DFT results

We ran hybrid DFT (HSE06) on La_Al point defect close to the interface of amorphous Al₂O₃ on amorphous InGa₃Zn₂O₈ (5-coordinated site (all O) in amorphous InGa₃Zn₂O₈, 0.4 Å away from interface 1) (remark: one site in one model; a metastable level; the glass itself may hold the carrier; includes a wider rearrangement of the stack; involves a charge at which the stack's own anions bond to each other; not converged with the cell's size) and found that its transition level above valence band of amorphous InGa3Zn2O8 (+2/+1) is 2.61 eV, its transition level below conduction band of amorphous InGa3Zn2O8 (+2/+1) is 0.25 eV, its transition level above valence band of amorphous Al2O3 (+2/+1) is 2.35 eV and its transition level below conduction band of amorphous Al2O3 (+2/+1) is 3.08 eV. When O-site C with added H close to the a-HfO₂/a-InGa₃Zn₂O₈ interface (0.1 Å from interface 1 on the amorphous HfO₂ side) is calculated with HISS (remark: one site in one model; a metastable level in HSE06; the glass itself may hold the carrier; the passivant doesn't stay bonded at the defect; includes a wider rearrangement of the stack; its depth differs with its charge; the same calculation in HSE06 missed its lab check), the transition level above valence band of amorphous InGa3Zn2O8 (+4/+3) is 3.29 eV.